Task: estimate the DFT-r2SCAN result for an oxygen–silicon divacancy (VO–VSi) in α-quartz SiO2 (net spin 0 μB at charge 0 and 1 μB at charge -1, in a metastable form at charge -1) (remark: a lower electronic state was found; such values missed their lab check).
Answer: energy released on relaxing charge state 0 from the equilibrium geometry of charge state -1 to its own 2.35 eV and energy released on relaxing charge state -1 from the equilibrium geometry of charge state 0 to its own 4.09 eV

Q: What does r2SCAN-D4//PBE0-D3(BJ) give for the gas-phase reaction Hacac → CH3CCC(CH3)O + H2O (Hacac: acetylacetone (enol)) (remark: not checked against measurements)?
A: The reaction enthalpy ΔrH at T = 298 K is 204.8 kJ/mol.

Q: What does DFT-r2SCAN give for polar orthorhombic (Pca21) Hf0.5Zr0.5O2 (stress-free, one quasi-random Hf16Zr16O64 cell, single domain, axis 1 the long one and 3 along the polarization as counted from fluorite) (remark: not checked against measurements)?
A: The piezoelectric strain coefficient d33 is -1.7 pm/V, the piezoelectric strain coefficient d31 is -3.6 pm/V, the piezoelectric strain coefficient d32 is -2.3 pm/V, the piezoelectric strain coefficient d15 is -3.3 pm/V, the piezoelectric strain coefficient d24 is 7.4 pm/V and the effective piezoelectric coefficient d33,f of a clamped film along c is -3.48 pm/V.

Task: estimate the DFT-r2SCAN result for interstitial N in PtAl in P213 (remark: not checked against measurements).
Answer: defect formation energy relative to the lowest-energy N site at the Pt-rich limit where a native defect becomes spontaneous 0.00 eV, defect formation energy relative to the lowest-energy N site at the Al-rich limit where a native defect becomes spontaneous 1.09 eV and relative formation energy of N (most stable site = 0) at chemical potentials midway between the two limits 0.11 eV